Computed values

diffusion Monte Carlo on cohesion (with LDA's fixed nodes, against r²SCAN+rVV10) predicts that triclinic AlSi5B23 in P1, no. 1 has a diffusion Monte Carlo correction to the cohesive energy of -0.25 eV/atom.
diffusion Monte Carlo on cohesion (with LDA's fixed nodes, against r²SCAN) predicts that cubic Li6NI3 in Fm-3m, no. 225 has a diffusion Monte Carlo correction to the cohesive energy of 0.07 eV/atom.
diffusion Monte Carlo on cohesion (with LDA's fixed nodes, against r²SCAN) predicts that monoclinic MgB2C6 in P2_1/c, no. 14 has a diffusion Monte Carlo correction to the cohesive energy of -0.06 eV/atom.
diffusion Monte Carlo on cohesion (with LDA's fixed nodes, against r²SCAN) gives orthorhombic NaLi2B3C3 in Pnma, no. 62 a diffusion Monte Carlo correction to the cohesive energy of -0.07 eV/atom.
diffusion Monte Carlo on cohesion (with LDA's fixed nodes, against r²SCAN) predicts that cubic NaBa2BrO6 in Fm-3m, no. 225 has a diffusion Monte Carlo correction to the cohesive energy of -0.26 eV/atom.
diffusion Monte Carlo on cohesion (with LDA's fixed nodes, against r²SCAN) predicts that beta-B2O3 in Cmc21 has a diffusion Monte Carlo correction to the cohesive energy of -0.02 eV/atom.
diffusion Monte Carlo on cohesion (with LDA's fixed nodes, against r²SCAN+rVV10) gives rhombohedral Sr2SeI2 in R-3m, no. 166 a diffusion Monte Carlo correction to the cohesive energy of -0.13 eV/atom.
diffusion Monte Carlo on cohesion (with LDA's fixed nodes, against r²SCAN+rVV10) predicts that SiS2 in P21/c has a diffusion Monte Carlo correction to the cohesive energy of -0.12 eV/atom.